We ran ωB97M-V//ωB97X-D3(BJ) on Cl⁻ formation from gaseous Al(SiH$_{3}$)Cl$_{2}$ by electron-induced ion-pair dissociation, leaving Al(SiH$_{3}$)Cl⁺ (remark: not checked against measurements) and found that its thermodynamic threshold (T = 0 K) is 8.13 eV.
We ran rev-vdW-DF2 on tetragonal cupric oxide (CuO) (P4$_{2}$/mmc, No. 131) (remark: open d shells are described poorly without a U) and found that its nearest-neighbor Cu-Cu distance is 2.923 angstrom, its minimum Cu-O distance is 1.947 angstrom and its nearest-neighbor O-O distance is 2.573 angstrom.
When gaseous AlMe2(NHMe) (name: dimethyl(methylamido)aluminium) is calculated with ωB97M-V without VV10//ωB97X-D3(BJ), the dipole moment is 0.46 D.
We ran r2SCAN+rVV10//rev-vdW-DF2 on a layer of adsorbed cyclopentadienyl (Cp) on the Si-terminated (10$\bar{1}$2) surface of TaSi$_{2}$ (A = 2.04 nm²) (remark: not checked against measurements; a forced packing, past saturation) and found that its average formation energy per adsorbate at a coverage of 5.9 nm⁻², relative to gas-phase CH$_{4}$ and H$_{2}$ is 7.04 eV.
We ran dielectric-dependent range-separated hybrid r2SCAN on Ta_Hf in free-standing monolayer 1T-HfS$_{2}$ (remark: a charge is only barely stable) and found that its q at E$_{F}$ = E$_{VBM}$ + E$_{g}$/2 is 1 e, its q$_{max}$ (stable charge states) is 1 e and its lowest accessible stable charge state q is -2 e.
We ran r²SCAN on low-density amorphous InGaZnO$_{4}$ (5.53 g/cm³) with one O atom replaced by F (site average) (remark: a learned potential made the glass; not checked against measurements; some of its traps are shallow in r2SCAN, and may ionise in a larger cell) and found that its (+/-) CTL below the CBM is -0.71 eV.
When Al at the Zr position in monoclinic zirconia (P2$_{1}$/c, No. 14) (spin magnetic moments of 2 and 1 μB in charge states +1 and 0, respectively) is calculated with HISS + one-dimensional multiphonon theory with HSE06 coupling (remark: the same atoms are lower as another defect; the host also self-traps holes; such values missed their lab check badly, and real capture can be far faster), the direct multiphonon hole capture cross-section at 300 K, charge state 0 is 8.6e-15 cm².
When the O–Nb pair (neutral atoms, isolated) (energetically lowest electronic state obtained) is calculated with scalar-relativistic r2SCAN, the energy of the second-lowest electron configuration found relative to the lowest at r = 0.6 Å is 0.09 eV, the energy of the second-lowest electron configuration found relative to the lowest at r = 0.7 Å is 0.78 eV, the energy of the second-lowest electron configuration found relative to the lowest at r = 0.8 Å is 0.28 eV, the energy of the second-lowest electron configuration found relative to the lowest at r = 0.9 Å is 0.89 eV and the energy of the second-lowest electron configuration found relative to the lowest at r = 1 Å is 0.95 eV.
When the model's only W atom bonded to seven W and two O in the electrode in a stack of monoclinic HfO$_{2}$(010) film with W(110) top and bottom electrodes and 5.6 × 10¹⁴ cm⁻² of extra oxygen is calculated with PBEsol on r2SCAN geometries (remark: atoms' shifts narrowly missed their lab check; one small model of the interface), the initial-state core-level binding-energy shift (CLS) of W 4f relative to the mean for the electrode's interior sites is 0.40 eV.
We ran PBE0-D3(BJ)//ωB97X-D3(BJ) on the gas-phase dissociation MoCp(CO) → Mo(CO) + Cp (remark: not checked against measurements; a ground state's spin is unsure) and found that its bond dissociation energy at 0 K is 3.98 eV.
We ran HISS on near-interfacial H_i defect in an a-SiO$_{2}$/a-InGaZnO$_{4}$ stack (a-SiO$_{2}$, 1.5 Å from interface 1, 1 O (q = +1) or 1 In + 1 Zn (q = -1) neighbors, E$_{F}$ at a-InGaZnO$_{4}$ VBM, chemical potential from the H$_{2}$ molecule) (remark: one site in one model; not converged with the cell's size; its depth differs with its charge; not checked against measurements) and found that its formation energy of the defect with charge q = -1 is 5.18 eV.
We ran PBE0-D3(BJ)//ωB97X-D3(BJ) on gaseous SOI2 (name: diiodooxosulfur) (remark: not checked against measurements) and found that its first vertical ionization energy is 9.49 eV, its AIE (cation rearranges) is 9.18 eV, its vertical EA is 1.72 eV, its adiabatic EA is 2.91 eV and its vertical electron detachment energy of the anion is 4.10 eV.
We ran optB88-vdW//rev-vdW-DF2 on Co(CO)* → Co* + CO* on the Co(0001) surface (remark: this method puts whole depositions too far uphill) and found that its ΔE$_{rxn}$ (species adsorbed separately) is -0.10 eV.
We ran r2SCAN+rVV10 on a Ga atom (in C2H6Ga; bonded to 2 C, and to Ge of the surface) of reacted GaMe3 (split into C2H6Ga (on Ge) and CH3 (on Ge)) on clean Ge(100)-p(2×2) with buckled dimers (surface concentration Γ = 0.78 nm⁻²) (remark: other products may be lower) and found that its interatomic distance between bonded Ga and C atoms is 1.96 angstrom, its distance from adsorbate Ga to the bonded surface Ge atom is 2.41 angstrom and its vertical offset Δz from the highest non-H atom of the pre-adsorption surface is 1.4 angstrom.
When the gas-phase dissociative ionization e⁻ + S(OH)(OEt) → S(OEt)⁺ + OH + 2 e⁻ is calculated with ωB97M-V//ωB97X-D3(BJ) (remark: not checked against measurements), the thermodynamic threshold (T = 0 K) is 11.81 eV.
We ran HSE06 on r2SCAN geometries on an O atom (bonded to 1 In, 2 Ga and 1 Zn; 3.46 Å from the defect) at interstitial H (charge -1; as a hydroxyl; nearest metals Ga at 2.7 Å, Zn at 2.7 Å, In at 2.9 Å, In at 2.9 Å and In at 3.1 Å) in In-Ga-Zn oxide (amorphous, 2:2:1 metal atomic ratio) (remark: such values missed their lab check; a learned potential made the glass; metals trap two of the electrons, and in HSE06 such forms are almost never as stable as charge +1) and found that its ¹⁷O quadrupolar coupling constant C_Q is 4.86 MHz.